DFT results

* C15 ZrMo<sub>2</sub>, Hf-on-Zr substitution, 1-in-8 replacement: GGA-PBEsol substitution energy -0.10 eV
* Ni<sub>5</sub>SiAs [P4/mmm]: r²SCAN lattice constant a 3.577 Å, unit-cell parameter c 6.329 Å, mass per unit volume 8.128 g/cm3, mean distance to the closest neighbouring atom 2.370 Å, average distance from Si to its 12 nearest neighbors 2.465 Å
* CaLaRh<sub>2</sub>Sn<sub>4</sub> [P-1]: GGA-PBEsol formation energy -0.76 eV/atom
* Ta<sub>3</sub>MoIr<sub>8</sub>Co<sub>4</sub> [Cm]: r²SCAN volume 13.8 Å^3/atom
* La₆AlBi [P4/mmm, tetragonal], neutral lanthanum monovacancy (VLa) (next to 4 Bi and 8 La), 32-atom supercell, elemental reference states: PET-OMat-S (machine-learned potential) E<sub>form</sub> 0.80 eV
* TaMo<sub>3</sub>Se<sub>7</sub>Te [P3m1]: r2SCAN+rVV10 lattice constant a 3.373 Å, unit-cell parameter c 26.27 Å
* Ru<sub>3</sub>Ga<sub>2</sub>Al, (010)-cut slab, ≈13-Å-thick layer, film plane {110} in the underlying cubic frame, outermost Ga exchanged for In: GGA-PBEsol WF 4.45 eV
* Ga<sub>4</sub>AlAs<sub>5</sub> [I-4m2]: GGA-PBEsol computed max. energy gap near E<sub>F</sub> 0.669 eV, computed HOMO-LUMO energy gap ΔE<sub>HL</sub> 0.669 eV [lab value: Al0.2Ga0.8As (alloy, F-43m): band gap 1.7 eV (film, host layers of quantum well solar cell)]
* Mo3Pt2N [P4132]: WC computed HOMO-LUMO energy gap ΔE<sub>HL</sub> 0.000 eV
* Pb<sub>4</sub>Sn<sub>4</sub>Se<sub>2</sub>SbTe<sub>5</sub> [Cm], closely spaced impurity pair: r2SCAN+rVV10 defect–defect interaction energy (negative if attractive) -0.004 eV
* WMo2Co2 [I4mm], (110) surface, 10.9 Å film: GGA-PBEsol (remark: doubtful) magnetic moment per atom 0.02 μ_B/atom
* ScZrN<sub>2</sub> [R-3m]: HSE12s electronic DOS in a window of about ±0.2 eV centered on the Fermi energy 0.210 states/eV per atom, average Fermi velocity 9.146 10⁵ m/s
* NiCuS<sub>4</sub>, Cl-on-S substitution (site 2 of 2) in a sheet, 1-in-24 replacement: GGA-PBEsol electronic DOS in a window of about ±0.4 eV centered on the Fermi energy 0.441 states/eV per atom
* C15 CeNi<sub>2</sub>, Mn-on-Ni substitution, 1-in-16 replacement: HSE electronic DOS in a window of about ±0.4 eV centered on the Fermi energy 0.811 states/eV per atom
* Ta<sub>2</sub>Mo<sub>4</sub>BC<sub>3</sub> [Amm2]: GGA-PBEsol formation energy -0.01 eV/atom
* CrPd<sub>14</sub>Ag [P4/mmm], Ni-on-Pd substitution (site 1 of 5), 1-in-28 replacement: GGA-PBEsol (remark: doubtful) net spin magnetisation per cell 6.053 μB
* Mn2Fe3Ni7 [F222]: r²SCAN electronic DOS in a window of about ±0.4 eV centered on the Fermi energy 0.620 states/eV per atom, near-E<sub>F</sub> spin polarization -51.51 %, highest spin moment of any atom 3.591 μB
* WMoGeSi<sub>3</sub> [P4/mmm], neutral Ge vacancy defect, 48-atom host supercell, chemical potentials taken from the elemental phases: r²SCAN E<sub>form</sub> 2.10 eV
* La4Sc, (110) film, about 8 Å thick ({100} on the underlying cubic axes): GGA-PBEsol electronic DOS in a window of about ±0.2 eV centered on the Fermi energy 1.771 states/eV per atom
* 4H-ZnS, As-on-Zn substitution (site 2 of 2), 1-in-16 replacement: GGA-PBEsol substitution energy 3.76 eV
* beta-PtO<sub>2</sub>(100) surface, slab thickness = 8.9 Å: r²SCAN γ<sub>surf</sub> 1.95 J/m²
* IrCuIn<sub>4</sub> [Fmmm]: r2SCAN+SOC electronic DOS in a window of about ±0.4 eV centered on the Fermi energy 0.496 states/eV per atom
* Mo4Al3 [I4/mmm], Ga substituting for Al (next to 8 Al and 6 Mo), 1 in 15: r2SCAN+SOC (remark: doubtful: it includes the strain energy of another functional's geometry) substitution energy 0.30 eV
* Li2TeCl6 [P-31m], sheet, 1 layer: HSE06+D3 electron affinity (EA) 4.02 eV
* Tl<sub>2</sub>CrFeF<sub>6</sub> [I4/mmm]: r²SCAN highest spin moment of any atom 3.744 μB
* BaIr<sub>8</sub>P<sub>4</sub>(110) surface [I4/m], slab thickness = 22.0 Å: HSEsol WF 5.29 eV
* CsPdCl<sub>3</sub> [Ibam]: GGA-PBEsol volume 31.0 Å^3/atom
* Sr<sub>4</sub>SbTe<sub>3</sub> [Pm-3m], neutral Sr vacancy defect (next to 6 Te), 32-atom supercell: r²SCAN mean outward relaxation of the nearest neighbours around the defect 0.059 Å, maximum host-atom displacement Δr<sub>max</sub> 0.059 Å
* ScIn<sub>3</sub>S<sub>6</sub>(010) surface [P2<sub>1</sub>/m], slab thickness = 3.8 Å: HISS VBM depth below vacuum 7.54 eV
* SrZnBiF [P4/nmm], Te substituting for Bi, 1 in 8: r2SCAN+rVV10+SOC (remark: doubtful) substitution energy -0.50 eV
* In<sub>2</sub>GaAlTe<sub>4</sub> [C2]: PET-OMat-S (machine-learned potential) volume 34.9 Å^3/atom
* Sr<sub>3</sub>Al<sub>2</sub>SnO<sub>9</sub> [P-3m1]: SevenNet-0 (machine-learned potential) Voigt–Reuss–Hill shear modulus 59.44 GPa, aggregate Young's modulus Y (VRH) 157.3 GPa, second-order elastic constant C<sub>11</sub> 226.3 GPa, second-order elastic constant C<sub>12</sub> 107.7 GPa, second-order elastic constant C<sub>13</sub> 111.1 GPa, second-order elastic constant C<sub>33</sub> 224.7 GPa